DFT results

compound	symmetry	method	result	measured
monoclinic ordered WS1.5Te0.5	Pm, monoclinic	r²SCAN+D3(BJ)	unit-cell parameter a 5.605 Å; unit-cell parameter b 3.257 Å; cell length c 6.833 Å; density ρ 8.164 g cm⁻³; average nearest-neighbor distance ⟨dNN⟩ 2.454 Å; conventional-cell β 105.4 °	-
orthorhombic Sn3ZnO4	Amm2, orthorhombic	HSE06+D3	unit-cell parameter a 3.880 Å; unit-cell parameter b 7.419 Å; cell length c 9.671 Å; density ρ 5.791 g cm⁻³; average nearest-neighbor distance ⟨dNN⟩ 2.092 Å; smallest first-neighbour distance of zinc 1.988 Å	-
HfO2	P42/nmc	r2SCAN meta-GGA	unit-cell parameter a 3.561 Å; cell length c 5.173 Å; density ρ 10.65 g cm⁻³; average nearest-neighbor distance ⟨dNN⟩ 2.051 Å; smallest first-neighbour distance of hafnium 2.051 Å; longest Hf bond length in the first coordination shell 2.373 Å	HfO2 (phase not stated): density = 10 g/cm³
orthorhombic CuVO3	Cmcm, orthorhombic	r2SCAN meta-GGA	unit-cell parameter a 5.318 Å; unit-cell parameter b 10.08 Å; cell length c 5.164 Å; density ρ 3.898 g cm⁻³; average nearest-neighbor distance ⟨dNN⟩ 1.777 Å	-